DFT results

α-cristobalite SiO2(101) surface with 4.9 Si-H groups per nm², reaction Mo(CO)6 → Mo(CO)5* + CO, 1.63 nm² supercell, gas pressure 10 Pa | transition-state theory on r2SCAN+rVV10 (remark: this method missed its lab check on sticking probabilities; a lower path may exist; the saddle may be that of another motion) | log10 of the net rate per site in s⁻¹, ignoring competing reactions (150 °C): -14.0 | log10 of the net rate per site in s⁻¹, ignoring competing reactions (250 °C): -11.2 | log10 of the net rate per site in s⁻¹, ignoring competing reactions (350 °C): -9.3 | log10 of the net rate per site in s⁻¹, ignoring competing reactions (450 °C): -7.8
a-HfO2 with a surface OH coverage of 6.7 per nm², reaction O-H* + HfCpCl3 → O-HfCl3* + CpH (HfCpCl3 = trichloro(cyclopentadienyl)hafnium) at a full inhibitor layer of aniline (bound by aniline + OH* → C6H6N* + H2O; 4.2 per nm²), 1.19 nm² supercell, gas pressure 10 Pa | transition-state theory on ωB97M-V//r2SCAN+rVV10 (remark: not checked against measurements; a surface atom is drawn up, over an unknown barrier; from a constrained structure, not a true saddle; one patch of a glass that a learned potential made; the final products' energy is unknown; the inhibitors move aside, over an unknown barrier; with estimated vibrations) | log10 of the net rate per site in s⁻¹, ignoring competing reactions (150 °C): -41.9 | log10 of the net rate per site in s⁻¹, ignoring competing reactions (250 °C): -34.3 | log10 of the net rate per site in s⁻¹, ignoring competing reactions (350 °C): -29.1
amorphous Al2O3 with no terminating surface groups, reaction [C6H6N]* + Ru(tmm)(CO)3 → [C6H6N]Ru(tmm)(CO)2* + CO (Ru(tmm)(CO)3 = tricarbonyl(trimethylenemethane)ruthenium) at a full inhibitor layer of aniline (bound by aniline → C6H6N* + H*; 2.7 per nm²), less one molecule per cell,, 1.11 nm² supercell, gas pressure 10 Pa | transition-state theory on HSE06-D3(BJ)//r2SCAN+rVV10 (remark: not checked against measurements; from a constrained structure, not a true saddle; one patch of a glass that a learned potential made; with estimated vibrations) | log10 of the net rate per site in s⁻¹, ignoring competing reactions (150 °C): -19.8 | log10 of the net rate per site in s⁻¹, ignoring competing reactions (250 °C): -15.9 | log10 of the net rate per site in s⁻¹, ignoring competing reactions (350 °C): -13.2
bare (100) face of TiN, reaction [C6H6N]* + GaCl3 → Cl* + [C6H6N]GaCl2 at a full inhibitor layer of aniline (bound by aniline → C6H6N* + ½ H2; 4.5 per nm²), 1.78 nm² supercell, gas pressure 10 Pa | transition-state theory on r2SCAN+rVV10 (remark: not checked against measurements; an unconfirmed saddle; its electronic state is in doubt; with estimated vibrations) | log10 of the net rate per site in s⁻¹, ignoring competing reactions (150 °C): -7.9 | log10 of the net rate per site in s⁻¹, ignoring competing reactions (250 °C): -6.5 | log10 of the net rate per site in s⁻¹, ignoring competing reactions (350 °C): -5.5